r2SCAN predicts that the gold chromium selenide AuCrSe2 (R3m) (remark: without LO-TO splitting) has a highest optical phonon frequency at Γ of 285 cm-1.
HSE06 predicts that MgSr2Zn (P4/mmm) (remark: without LO-TO splitting) has a highest optical phonon frequency at Γ of 161 cm-1.
PET-MAD-S 1.6 (machine-learned potential) predicts that Ge2HfO8Si (Cmmm) (remark: without LO-TO splitting) has a highest optical phonon frequency at Γ of 875 cm-1.
PET-OMat-S (machine-learned potential) predicts that As5In6Sb (P-4m2) (remark: without LO-TO splitting) has a highest optical phonon frequency at Γ of 208 cm-1.
revPBE0 gives BaFLaS2 (P4/nmm) (-1% biaxial strain parallel to (100)) (remark: without LO-TO splitting) a highest optical phonon frequency at Γ of 378 cm-1.
HSE06 predicts that the Ta-Fe-Ni-Al compound TaFeNiAl (F-43m) (remark: without LO-TO splitting) has a highest optical phonon frequency at Γ of 316 cm-1.
r2SCAN gives alpha-P2Zn (P43212) (+1% biaxial strain parallel to (001)) (remark: without LO-TO splitting) a highest optical phonon frequency at Γ of 476 cm-1.
rigid-ion Morse (force field) gives the strontium scandium oxide SrSc2O4 (Ama2) (remark: without LO-TO splitting) a highest optical phonon frequency at Γ of 836 cm-1.
r2SCAN predicts that the Ag-Zn-Al compound Ag3Zn2Al (Cmmm) (remark: without LO-TO splitting) has a highest optical phonon frequency at Γ of 243 cm-1.
r2SCAN gives TiNbAu (P4/nmm) (at 16 GPa) (remark: without LO-TO splitting) a highest optical phonon frequency at Γ of 281 cm-1.
vdW-DF2 predicts that the tin titanium telluride Sn2TiTe6 (C2/m) (remark: without LO-TO splitting) has a highest optical phonon frequency at Γ of 185 cm-1.
LDA predicts that AsAt3 (R-3) (at 3 GPa) (remark: without LO-TO splitting) has a highest optical phonon frequency at Γ of 194 cm-1.
r2SCAN predicts that the lithium niobium oxide Li3NbO4 (I4/mmm) (at 4.5 GPa) (remark: without LO-TO splitting) has a highest optical phonon frequency at Γ of 708 cm-1.
HSE06 gives TaMn4Os (F-43m) (remark: without LO-TO splitting) a highest optical phonon frequency at Γ of 379 cm-1.
Stillinger-Weber (force field) predicts that Zn6SSeTe4 (P3m1) (remark: without LO-TO splitting) has a highest optical phonon frequency at Γ of 404 cm-1.
PBEsol gives the Ti-Zn-Ni compound TiZnNi6 (Cmmm) (using the ZrTiNi6 cell parameters) (remark: without LO-TO splitting) a highest optical phonon frequency at Γ of 235 cm-1.